K2LiTi3As4 [No. 21]
functional: DFT-r2SCAN
density ρ: 3.48 g/cm^3
E_hull (compound itself excluded from the hull): 72 meV atom⁻¹
crystal binding energy relative to isolated atoms: 3.71 eV per atom

NiFe2TcO6 [No. 7]
functional: r2SCAN+U
magnetic moment per atom: 0.50 μ_B/atom

Y3Fe4S8 [No. 5]
functional: DFT-r2SCAN
calculated minimum vertical gap between the valence and conduction bands: 0.41 eV

Li3AlP2 [No. 72]
functional: G0W0 with the Wannier-Mott model (from r2SCAN)
remark: with the Wannier-Mott model standing in for that equation
calculated optical gap E_opt from G_0W_0 plus the Bethe-Salpeter equation: 2.85 eV
experiment: Li3AlP2 (orthorhombic, Cmce): band gap 2.75 eV (approximate value)

cobalt arsenide sulfide (CoAsS) [No. 31]
functional: DFT-PBE
formation energy: -0.46 eV per atom

PbCu2SiS4 [No. 121]
functional: DFT-r2SCAN
density ρ: 5.07 g/cm^3
E_hull (compound itself excluded from the hull): 48 meV atom⁻¹
crystal binding energy relative to isolated atoms: 3.93 eV per atom
experiment: PbCu2SiS4 (α, trigonal): density 5.0664 g/cm³ (calculated from X-ray cell)

Li2Fe2OSe3 [No. 7]
functional: DFT-r2SCAN
formation energy: -1.05 eV per atom

Zr3Pb [No. 221]
functional: DFT-PBE
mean atomic volume: 23.0 Å³/atom

MgTaO3(OH) [No. 6]
functional: DFT-r2SCAN
calculated minimum vertical gap between the valence and conduction bands: 3.95 eV

NaCuNi2S4 [No. 131]
functional: the learned potential PET-OMATPES, at its own relaxed structure and not DFT's
equilibrium volume predicted by a machine-learned interatomic potential: 16.14 Å³/atom
MLFF-predicted E_form after MLFF relaxation: -0.385 eV per atom
energy relative to competing phases from a machine-learning potential at its own optimized geometries: 218 meV atom⁻¹

Li4ZrS4 [No. 12]
functional: an optimally tuned hybrid (PBE-based, with a spin-orbit correction)
calculated lowest direct band gap minus fundamental band gap from the optimally tuned hybrid: 0.00 eV

iridarsenite (iridium diarsenide) [No. 14]
functional: DFT-r2SCAN
calculated bandgap energy: 0.90 eV
experiment: optical gap 1.0 eV (300 K, direct, approximate)